Ir3YB2 in P6/mmm, no. 191 by r2SCAN -> L* 80, CIELAB red-green coordinate a* -2, b* (CIELAB color) 10, chroma C* 10
GaIr4Ca2Si3 in P-4m2, no. 115 by r2SCAN -> L* 78, CIELAB red-green coordinate a* 2, b* (CIELAB color) 2, chroma C* 3
ordered Hf0.5Ti0.5As in R3m, no. 160 by r2SCAN -> L* 73, CIELAB red-green coordinate a* 2, b* (CIELAB color) -4, chroma C* 4
CuAu5Zn6 in Immm by r2SCAN -> L* 85, CIELAB red-green coordinate a* 3, b* (CIELAB color) 4, chroma C* 5
PtHfLa in P4/nmm, no. 129 by r2SCAN -> L* 76, CIELAB red-green coordinate a* 0.00, b* (CIELAB color) 3, chroma C* 3
Hf3Mn2In in P4/mmm by r2SCAN -> L* 78, CIELAB red-green coordinate a* -2, b* (CIELAB color) -1, chroma C* 2
Al6Zn7 in R-3m, no. 166 by r2SCAN -> L* 96, CIELAB red-green coordinate a* 0.00, b* (CIELAB color) 0.00, chroma C* 0.00
HgPa3 in P4/mmm, no. 123 by r2SCAN -> L* 85, CIELAB red-green coordinate a* 0.00, b* (CIELAB color) 2, chroma C* 2
Sn6Ir4Mg in I-42m, no. 121 by r2SCAN -> L* 71, CIELAB red-green coordinate a* 0.00, b* (CIELAB color) -4, chroma C* 4
NiCu5Ge2 in Pbam by r2SCAN -> L* 83, CIELAB red-green coordinate a* 1, b* (CIELAB color) 14, chroma C* 14
CuNiCoGe in F-43m, no. 216 by r2SCAN -> L* 78, CIELAB red-green coordinate a* -3, b* (CIELAB color) 12, chroma C* 12
Ni3Ca2Sr2C5 in C2/m, no. 12 by r2SCAN -> L* 65, CIELAB red-green coordinate a* -1, b* (CIELAB color) 2, chroma C* 2
Zr2Y3CaN6 in C2/m, no. 12 by r2SCAN -> L* 53, CIELAB red-green coordinate a* -8, b* (CIELAB color) -5, chroma C* 10
BiPtCa4O in I4mm, no. 107 by r²SCAN+rVV10 -> L* 66, CIELAB red-green coordinate a* -1, b* (CIELAB color) -2, chroma C* 3
SrScPd2Al in I-4m2 by r2SCAN -> L* 76, CIELAB red-green coordinate a* 1, b* (CIELAB color) 8, chroma C* 9
ZnIr3Ti2 in P4/mmm, no. 123 by r2SCAN -> L* 77, CIELAB red-green coordinate a* -1, b* (CIELAB color) 0.00, chroma C* 1
Ag4Sc2YSi4 in Immm, no. 71 by r2SCAN -> L* 77, CIELAB red-green coordinate a* -2, b* (CIELAB color) 3, chroma C* 3
MgScZrS4 in Imma by r2SCAN -> L* 47, CIELAB red-green coordinate a* -1, b* (CIELAB color) -13, chroma C* 13
PdNi4Ca2As3 in P-4m2, no. 115 by r2SCAN -> L* 78, CIELAB red-green coordinate a* 2, b* (CIELAB color) 5, chroma C* 6
Mo3W2Nb in Imma, no. 74 by r2SCAN -> L* 81, CIELAB red-green coordinate a* 1, b* (CIELAB color) 0.00, chroma C* 1
LaMgPd4Sb2 in R-3m by r2SCAN -> L* 71, CIELAB red-green coordinate a* 5, b* (CIELAB color) 4, chroma C* 7
ordered RhGe0.25Si0.75 in Pm, no. 6 by r2SCAN -> L* 74, CIELAB red-green coordinate a* -1, b* (CIELAB color) -4, chroma C* 4
BiSr2Se4 in Pbam, no. 55 by r²SCAN+rVV10 -> L* 52, CIELAB red-green coordinate a* 3, b* (CIELAB color) -13, chroma C* 13
Zn10Mg2Y in Fmmm, no. 69 by r2SCAN -> L* 87, CIELAB red-green coordinate a* 0.00, b* (CIELAB color) 0.00, chroma C* 0.00
Cu6Ag in I4/mmm by r2SCAN -> L* 86, CIELAB red-green coordinate a* 2, b* (CIELAB color) 7, chroma C* 7
BaAuZn in P-6m2 by r2SCAN -> L* 81, CIELAB red-green coordinate a* -2, b* (CIELAB color) 4, chroma C* 5
GaCu3La3 in Cmcm, no. 63 by r2SCAN -> L* 83, CIELAB red-green coordinate a* -3, b* (CIELAB color) 7, chroma C* 8
IrPdBi6 in R-3 by r²SCAN+rVV10 -> L* 87, CIELAB red-green coordinate a* 0.00, b* (CIELAB color) 4, chroma C* 4
LiSr3Cd in Cmcm by r2SCAN -> L* 78, CIELAB red-green coordinate a* 10, b* (CIELAB color) 11, chroma C* 15
fluorite-type Al2Cu by r2SCAN -> L* 65, CIELAB red-green coordinate a* 2, b* (CIELAB color) -30, chroma C* 31
Y5AsTe5 in C2/m, no. 12 by r²SCAN+rVV10 -> L* 56, CIELAB red-green coordinate a* -1, b* (CIELAB color) -10, chroma C* 10
Sr2YbReO6 in Fm-3m by r2SCAN -> L* 37, CIELAB red-green coordinate a* -1, b* (CIELAB color) -5, chroma C* 5